DFT results

At the r2SCAN level, AlCoY (301) (#74) shows a work function of 3.1 eV. At the r2SCAN level, L12 Au<sub>3</sub>Pt (221) shows a work function of 5.2 eV. At the PBEsol level, NiTaB<sub>2</sub> (131) (#63) (spin-restricted) shows a work function of 4.8 eV. At the r2SCAN level, Rh<sub>3</sub>FeMn<sub>2</sub> (10-10) (#164) shows a work function of 4.2 eV. According to r2SCAN, Hf<sub>2</sub>HgLuN<sub>2</sub> (10-12) (#194) has a work function of 3.5 eV. At the r2SCAN level, WTi<sub>4</sub>Ge<sub>5</sub>Sb<sub>5</sub> (001) (#85) shows a work function of 4.8 eV. At the r²SCAN+rVV10 level, Ti<sub>3</sub>C<sub>2</sub>Bi<sub>2</sub> (0001) (#166) shows a work function of 4.0 eV. According to r2SCAN, SnHf<sub>2</sub>N MAX phase (10-12) has a work function of 3.9 eV. According to RPBE, the (110) surface of Ta4Ni25 (I-43m) (no spin) has a work function of 4.5 eV. According to r2SCAN, a (20-21) slab of Ni<sub>3</sub>Si (trinickel silicide) (#194) (spin-restricted) has a work function of 4.9 eV. According to PBEsol, BePt<sub>4</sub>Ge<sub>2</sub>Si (10-1) (#4) has a work function of 4.8 eV. At the r2SCAN level, the (0001) surface of CrSi2-type WAl2 (P6222) shows a work function of 4.4 eV. According to r2SCAN, Hf<sub>2</sub>YB<sub>6</sub> (30-32) (#191) has a work function of 3.5 eV. At the r2SCAN level, Sn<sub>2</sub>In<sub>2</sub>Cu (310) (#100) shows a work function of 4.1 eV. At the r2SCAN level, the (211) surface of V2Ru (I4/mmm) shows a work function of 4.0 eV. According to r2SCAN, AlW<sub>3</sub> (102) (#123) has a work function of 4.7 eV.